Calculated properties

Calculations on Ruddlesden-Popper Sr2SnO4 [I4/mmm] (at 3 GPa) with r²SCAN yield a hole mass (harmonic mean over directions) of 1.366 m_e and a median energy of the optical transitions of 9.671 eV.
With HSE, we obtain for LiFeI4 [P2/m, #10] (spins alternating (010) planes) a calculated band gap of 1.36 eV.
With r²SCAN, we obtain for SnIn2GeP4 [Fmm2, #42] (-1.5% biaxial strain in the (001) plane) a volume of 23.9 Å³ per atom.
Calculations on Nb4ZnAlC2 [P-6m2, #187] with optB88-vdW (remark: doubtful: it includes the strain energy of another functional's geometry) yield an energy of formation of -0.51 eV per atom.
With EV93, we obtain for CaNb2O6 [P4/mmm, #123] (remark: doubtful) a mean electron mass of 0.44 electron masses.
With HSE06+D3, we obtain for GeCl3F3Si [C2/m, #12] (at 4 GPa) a mean electron mass of 0.72 electron masses.
Calculations on Fe2ZrGe2 [I4/mmm, #139] (on the lattice of Fe2ZrSi2) with r²SCAN yield a calculated band gap of 0.00 eV.
Calculations on Sc2AlCo3 [R-3m, #166] (on the lattice of Sc2FeCo3) with HSE yield a density of states within about 0.2 eV of the Fermi level of 0.687 states/eV per atom.